Crystal & Symmetry & Method & Remark & Result \\
\hline
HfCoNiSi$_{2}$ & #119 & HSE12 & without LO-TO splitting & highest phonon wavenumber at q = 0 (without LO–TO splitting) 504 1/cm \\
Ti5WIn2 & I4/mmm & DFT-PBEsol & - & density of electronic states g(E) within roughly 0.2 eV on either side of the Fermi level 1.132 states/eV per atom; shear modulus (VRH average) 54.81 GPa; VRH-averaged elastic modulus E 144.0 GPa; elastic stiffness coefficient c$_{11}$ 229.3 GPa; elastic stiffness coefficient c$_{12}$ 67.20 GPa; elastic stiffness coefficient c$_{13}$ 102.8 GPa \\